First-principles data

When a free-standing (001) film of 6 cation layers cut from antipolar orthorhombic (Pbca) Hf0.5Zr0.5O2 (indexed on a 10.0 × 5.2 × 5.1 Å cell, Hf and Zr in alternate planes, bare, doped with 2 Y for Hf and 1 O vacancy per 53 Å² cell, dopants in the middle layers) is calculated with r²SCAN+rVV10 (remark: not checked against measurements; includes a rearrangement of a face), the solution energy (taking up bixbyite Y2O3 and giving off monoclinic HfO2) is 0.344 eV per Y and the magnitude of the change on doping in the vacuum-level step is 0.50 eV.
When a freestanding (101)-oriented tetragonal ZrO2 (P42/nmc) thin film with a thickness of 6 cation layers (indexed on a 3.6 × 3.6 × 5.2 Å cell, bare, doped with 1 Y for Zr and 1 interstitial H per 45 Å² cell, dopants in the middle layers) is calculated with PBEsol on r²SCAN+rVV10 geometries (remark: not checked against measurements; the doped film is only metastable), the solution energy (taking up bixbyite Y2O3 and H2O and giving off monoclinic ZrO2) is 0.148 eV per Y and the magnitude of the change on doping in the vacuum-level step is 0.30 eV.
We ran LDA on r²SCAN+rVV10 geometries on an unsupported 6-cation-layer (100) slab cleaved from ferroelectric o-HfO2 (Pca21) (spontaneous polarization along c, 1×2 cell, bare surfaces, co-doped with 1 Y (on Hf) and 1 H (interstitial) per 51 Å², dopants in the outermost cation plane) (remark: not checked against measurements; the doped film is only metastable) and found that its solution energy (taking up bixbyite Y2O3 and H2O and giving off monoclinic HfO2) is -1.723 eV per Y and its change on doping in the vacuum-level step (face near the dopants minus far face) is -1.33 eV.